Si vacancy near the SiO2/4H-SiC(1-100) interface, 2.1 Å into the 4H-SiC from interface 2, at a site bonded to 4 C by HSE06 (remark: one site in one model; this method missed its lab check) → effective correlation energy U (charge -2) 0.52 eV